First-principles data

rhombohedral ScIn2GaO6 (No. 146), -0.75% biaxial strain in the (0001) plane; MACE-MPA-0 (machine-learned potential); strain energy 1.461 meV atom⁻¹; mean in-plane stress σ∥ (positive = tensile) -2.541 GPa